We ran r2SCAN+D4 on NH4ICl2 (#113) and found that its D_calc is 2.42 g/cm³ and its energy above the convex hull of competing phases is 14 meV/atom.

We ran r2SCAN on Pt7Ga (#225) and found that its D_calc is 19.53 g/cm³, its energy above the convex hull of competing phases is 17 meV/atom and its electronic density of states at the Fermi level N(EF) is 1.28 per eV per atom.

When LaPtGe (#109) is calculated with r2SCAN, the D_calc is 9.72 g/cm³ and the electronic density of states at the Fermi level N(EF) is 0.56 per eV per atom.

When Th3Al2C (#213) is calculated with r2SCAN, the D_calc is 9.06 g/cm³, the energy above the convex hull of competing phases is 139 meV/atom, the cohesive energy is 5.70 eV atom⁻¹ and the electronic density of states at the Fermi level N(EF) is 0.89 per eV per atom.

We ran r2SCAN+rVV10 on RaMo3S3 (#176) and found that its D_calc is 6.88 g/cm³ and its cohesive energy is 5.19 eV atom⁻¹.

We ran r2SCAN+rVV10 on Na3Al(PO4)2 (#116) and found that its D_calc is 2.45 g/cm³, its energy above the convex hull of competing phases is 63 meV/atom and its cohesive energy is 5.25 eV atom⁻¹.

We ran r2SCAN+rVV10 on Cs3PtAu2 (P63/mmc) and found that its D_calc is 7.37 g/cm³, its energy above the convex hull of competing phases is 19 meV/atom, its cohesive energy is 2.94 eV atom⁻¹ and its electronic density of states at the Fermi level N(EF) is 0.31 per eV per atom.

When ThNiSi (#109) is calculated with r2SCAN, the D_calc is 9.09 g/cm³, the energy above the convex hull of competing phases is -36 meV/atom, the cohesive energy is 5.92 eV atom⁻¹ and the electronic density of states at the Fermi level N(EF) is 0.77 per eV per atom.

We ran r2SCAN on LiMnSb (#129) and found that its D_calc is 4.84 g/cm³, its energy above the convex hull of competing phases is -77 meV/atom and its cohesive energy is 2.97 eV atom⁻¹.

We ran r2SCAN+rVV10 on Ca(OH)I (P3m1) and found that its D_calc is 4.00 g/cm³ and its cohesive energy is 4.19 eV atom⁻¹.

We ran r2SCAN on Lu2PS (#166) and found that its D_calc is 8.47 g/cm³, its energy above the convex hull of competing phases is -4 meV/atom, its cohesive energy is 5.76 eV atom⁻¹ and its electronic density of states at the Fermi level N(EF) is 0.28 per eV per atom.

When CuPaCl6 (#1) (without spin polarization) is calculated with r2SCAN, the D_calc is 3.60 g/cm³ and the cohesive energy is 4.01 eV atom⁻¹.

When Y5PdTe4 (#63) is calculated with r2SCAN, the D_calc is 6.30 g/cm³, the energy above the convex hull of competing phases is 31 meV/atom, the cohesive energy is 4.78 eV atom⁻¹ and the electronic density of states at the Fermi level N(EF) is 0.58 per eV per atom.

We ran r2SCAN on Mg2Ag2Al (I4mm) and found that its D_calc is 5.45 g/cm³, its energy above the convex hull of competing phases is 49 meV/atom, its cohesive energy is 2.67 eV atom⁻¹ and its electronic density of states at the Fermi level N(EF) is 0.24 per eV per atom.

When AgPbMgF7 (#62) is calculated with r2SCAN, the D_calc is 5.02 g/cm³, the energy above the convex hull of competing phases is 36 meV/atom and the cohesive energy is 3.79 eV atom⁻¹.

We ran r2SCAN+rVV10 on MnVTe2 (#166) and found that its D_calc is 6.31 g/cm³, its energy above the convex hull of competing phases is 80 meV/atom and its cohesive energy is 3.87 eV atom⁻¹.

When antimony oxybromide (#54) is calculated with r2SCAN, the D_calc is 5.12 g/cm³, the energy above the convex hull of competing phases is 36 meV/atom and the cohesive energy is 3.32 eV atom⁻¹.

When RbZrSF3 (#51) is calculated with r2SCAN+rVV10, the D_calc is 3.50 g/cm³ and the cohesive energy is 5.25 eV atom⁻¹.

When HfIrAs (#186) is calculated with PBE, the D_calc is 13.87 g/cm³, the energy above the convex hull of competing phases is 165 meV/atom, the cohesive energy is 6.26 eV atom⁻¹ and the electronic density of states at the Fermi level N(EF) is 0.18 per eV per atom.

When CaIrO3-type NaOsO3 is calculated with r2SCAN, the D_calc is 7.83 g/cm³, the energy above the convex hull of competing phases is 48 meV/atom and the cohesive energy is 4.93 eV atom⁻¹.

When Sr11In4 (#221) (without spin polarization) is calculated with r2SCAN, the D_calc is 3.91 g/cm³, the cohesive energy is 2.21 eV atom⁻¹ and the electronic density of states at the Fermi level N(EF) is 0.569 per eV per atom.

When bismuth chloride (#63) is calculated with optB86b-vdW, the D_calc is 5.19 g/cm³. In experiments on BiCl3 (Pna21), the density is 4.75 g/cm³ (printed as specific gravity).

We ran r2SCAN on KLaRu4P4 (#123) and found that its D_calc is 6.16 g/cm³, its energy above the convex hull of competing phases is -12 meV/atom, its cohesive energy is 5.31 eV atom⁻¹ and its electronic density of states at the Fermi level N(EF) is 0.30 per eV per atom.

When BiInSe2I (#160) is calculated with r2SCAN+rVV10, the D_calc is 6.21 g/cm³, the energy above the convex hull of competing phases is 13 meV/atom and the cohesive energy is 2.95 eV atom⁻¹.

We ran r2SCAN on Mg3In2N (#164) and found that its D_calc is 4.66 g/cm³, its energy above the convex hull of competing phases is 28 meV/atom, its cohesive energy is 2.88 eV atom⁻¹ and its electronic density of states at the Fermi level N(EF) is 0.18 per eV per atom.

When GeB2O5 (#154) is calculated with r2SCAN, the D_calc is 3.04 g/cm³, the energy above the convex hull of competing phases is 43 meV/atom and the cohesive energy is 6.04 eV atom⁻¹.

We ran r2SCAN on La2ZnGeN4 (#11) and found that its D_calc is 6.99 g/cm³, its energy above the convex hull of competing phases is -35 meV/atom and its cohesive energy is 5.01 eV atom⁻¹.

When EuSn3I8 (#166) is calculated with r2SCAN+rVV10, the D_calc is 5.10 g/cm³, the energy above the convex hull of competing phases is 5 meV/atom and the cohesive energy is 2.89 eV atom⁻¹.

When Li2BaPt3P3 (#187) is calculated with PBEsol, the D_calc is 9.06 g/cm³ and the electronic density of states at the Fermi level N(EF) is 0.45 per eV per atom.

We ran PBE on Sn2TaS2 (#160) and found that its D_calc is 7.04 g/cm³, its energy above the convex hull of competing phases is 54 meV/atom, its cohesive energy is 4.76 eV atom⁻¹ and its electronic density of states at the Fermi level N(EF) is 0.53 per eV per atom.

When B2 ScRh is calculated with r2SCAN, the D_calc is 7.42 g/cm³, the cohesive energy is 5.81 eV atom⁻¹ and the electronic density of states at the Fermi level N(EF) is 0.272 per eV per atom.

We ran r2SCAN on CsPt3Pb4 (#166) and found that its D_calc is 9.92 g/cm³, its energy above the convex hull of competing phases is 41 meV/atom, its cohesive energy is 3.92 eV atom⁻¹ and its electronic density of states at the Fermi level N(EF) is 0.39 per eV per atom.